Calculations on MnP-type molybdenum monoarsenide (100) (9.1-Å-thick slab) with DFT-PBE yield a vacuum work function of 4.72 eV.
Measurements on MoN (phase not stated) find a work function of 5.33 eV (capacitor top electrode material). Calculations on NiAs-type molybdenum mononitride (10-10) (5.0-Å-thick slab) with DFT-PBE yield a vacuum work function of 4.93 eV.
With DFT-PBE, we obtain for calcium ruthenium trioxide (100) (Pnma) (5.5-Å-thick slab) a vacuum work function of 4.39 eV.
With DFT-PBE, we obtain for a (0001) film of TaSi2 (about 9 Å thick, with Hf for the outermost Ta) a vacuum work function of 3.54 eV.
As measured, Al (fcc, Fm-3m) has a work function of 4.08 eV. With DFT-PBEsol, we obtain for dhcp aluminum (10-11) (7.8-Å-thick slab) a vacuum work function of 3.90 eV.
With PBE+D3(BJ), we obtain for GeSiCSn (11-20) (P3m1) (5.6-Å-thick slab) a vacuum work function of 4.91 eV.
With AM05, we obtain for TiCr2S4 (001) (C2/m) (5.3-Å-thick slab) a vacuum work function of 4.74 eV.
Calculations on MoHfP (10-10) (P-62m) (18.0-Å-thick slab) with DFT-PBE yield a vacuum work function of 3.89 eV.